Simulation summary

We ran RPBE on the (201) facet of ordered Zr₀.₂₅Ti₀.₇₅N in Cmmm and found that its CO adsorption energy (RPBE) is -0.53 eV.